Task: estimate the DFT (r2SCAN) result for an In atom (neighbours O at 2.09, 2.12, 2.16, 2.16 and 2.21 Å; nearest metal Ga at 3.00 Å; 4.37 Å from the defect) at interstitial H (charge 0; as H on metal; nearest metals Zn at 1.7 Å, Zn at 1.8 Å, In at 3.0 Å, Zn at 3.1 Å and Ga at 3.5 Å) in amorphous InGaZnO4 of low density (5.24 g/cm³) (remark: a learned potential made the glass; the structure isn't a minimum in HSE06; this form is never the stable one in HSE06).
Answer: integrated s spin density within the atom's PAW sphere -0.002 electrons, l = 1 projected spin population in the atom's PAW augmentation sphere 0.001 electrons and d contribution to the atomic spin moment inside the PAW sphere 0.002 electrons